Simulation summary

| Formula | Space group | System | Method | Remark | Result | expt. |
|---|---|---|---|---|---|---|
| tetragonal Sr2ZrSnO6 | I4/m | - | rigid-ion Morse (force field) | without LO-TO splitting | ω_max(Γ) 903 1/cm | - |
| tetragonal Sr2ZrTiO6 | P4/mmm | under 1.5 GPa | DFT-PBE | doubtful | mh* (harmonic average over directions) 1.304 m₀ | - |
| perovskite MgGeO3 | Pnma | +1.5% uniaxial strain along [001] | MACE-MPA-0 (machine-learned potential) | - | strain energy 1.882 meV/atom; uniaxial stress (+ tensile, − compressive) 4.189 GPa | - |
| orthorhombic barium cuprate (BaCuO2) | Cmcm | - | DFT-PBE | - | N(E) within ~0.2 eV of EF 0.183 states/eV per atom | - |
| orthorhombic TiNiAl4 | Amm2 | - | DFT-PBEsol | - | d_max from Ti to its first coordination shell 2.951 angstrom | - |
| rhombohedral Ta6Co7 | R-3m | - | DFT-PBEsol | - | N(E) within ~0.4 eV of EF 1.117 states/eV per atom | - |
| orthorhombic BeCo2O3 | Imm2 | - | DFT-PBE | not the ground state | mean atomic volume 9.7 Å³/atom | - |
| tetragonal TaO2H | P4/mmm | in the unit cell of TaO2F | DFT (LDA) | - | computed direct band gap 1.438 eV | - |
| cubic iron (Fe) | Im-3m | (110)-layered antiferromagnetic order | rSCAN | doubtful: the cells may differ in a second way, such as a distortion that only some of them made, so their differences needn't come from the stated change | N(E) within ~0.4 eV of EF 1.133 states/eV per atom; largest single-site spin moment (m_max) 2.139 Bohr magnetons | Fe (α, Im-3m): ordered moment = 2.175 μB (for Fe, 300 K, spin moment) |
| rhombohedral NbAl5 | R-3c | - | DFT-PBEsol | - | computed Eg 0.00 eV | - |
| Nb8AsP7 | C2 | +1% uniaxial strain along [100] | DFT-PBE | - | strain energy 1.750 meV/atom; uniaxial stress (+ tensile, − compressive) 3.540 GPa | - |
| cubic cesium lead bromide | Pm-3m | ε = +2.4% along [110], all other strain components zero | DFT-PBE | - | mean NN distance 3.267 angstrom; minimum first-shell distance around Br 3.004 angstrom; d_max from Br to its first coordination shell 3.040 angstrom | - |
| monoclinic AlPtCu2 | P2/m | - | EAM (force field) | doubtful: it relaxed to a cell whose proportions differ from the given one's by over 8% | bulk modulus B 126 GPa | - |
| alpha-quartz GeO2 | P3121 | - | DFT-HSE06 | - | computed Eg 5.08 eV | band gap = 6.6 eV (hexagonal, quartz type) |
| In3GaAl2N6 | P3m1 | -3% uniaxial strain along [0001] | MACE-MPA-0+D3(BJ) (machine-learned potential) | - | mean atomic volume 13.0 Å³/atom | - |
| PbFe2ZrO6 | R3 | +2% uniaxial strain along [0001] | SevenNet-0 (machine-learned potential) | - | strain energy 2.024 meV/atom; uniaxial stress (+ tensile, − compressive) 2.605 GPa | - |